* monoclinic K2ZnP4O12 (Cc): r2SCAN hole mass (at 18° from a) 4.1 m_e, hole mass (along b) 5.7 m_e, hole mass (at 18° from the normal to the ab plane) 12 m_e
* Ti5RuPd4 (P4/mmm): r2SCAN magnetisation 0.067 T, spin polarisation at Fermi level 14 %